## TaRh₅ (P6̄2m, no. 189)
PET-MAD-S 1.6 (machine-learned potential) results
average volume per atom: 14.3 Å3/atom

## ordered Mg₀.₂₅Zn₀.₇₅Te (P4̄3m, no. 215)
DFT (PBEsol) results
average volume per atom: 29.3 Å3/atom

## Pb₄CdS₃Se₂ (I4mm, no. 107)
DFT (r2SCAN) results
average volume per atom: 26.7 Å3/atom

## MnAg₂AuS₄ (I4̄2m, no. 121)
DFT (PBEsol) results
average volume per atom: 20.4 Å3/atom